First-principles data

| Formula | Space group | Functional | Remark | ΔE_f [eV per atom] |
|---|---|---|---|---|
| Hg2Mg3Se3Te2 | Cm | r2SCAN meta-GGA | - | -0.8 |
| Sr-Mg-Pt-In compound SrMg2PtIn | I4mm, No. 107 | WC | doubtful: it includes the strain energy of another functional's geometry | -0.5 |
| Li-Mn-Pt-Sn compound Li3MnPt4Sn4 | P-43m, No. 215 | SevenNet-l3i5 (machine-learned potential) | not the ground state | -0.5 |
| CdHgAsBr | Pmma | r2SCAN+rVV10+SOC | doubtful: it includes the strain energy of another functional's geometry | -0.5 |